compound; space group; case; functional; remark; result
ordered Hf0.5Zr0.5O2; No. 7; hydrogen–aluminum defect pair (H_i–Al_Zr), total spin moment of 0 μB in the 0 charge state and 1 μB in the -1 charge state; DD-r2SCAN; "one charge is never the lowest (negative U); from an extrapolated curve; such values missed their lab check"; "E_rel (q = -1, from the q = 0 geometry) 1.00 eV; Huang–Rhys factor for lattice relaxation after the charge-state change 0 → -1, evaluated in charge state -1 24"
4H-SiC; -; oxygen–nitrogen defect pair (O_C–N_C), hexagonal and quasi-cubic C sites, net spin 1 μB at charge 0 and 0 μB at charge -1, metastable configuration at charge 0; HISS; "one charge is never the lowest (negative U); it has rearranged away from the named sites; from an extrapolated curve; such values missed their lab check"; E_rel (q = -1, from the q = 0 geometry) 1.18 eV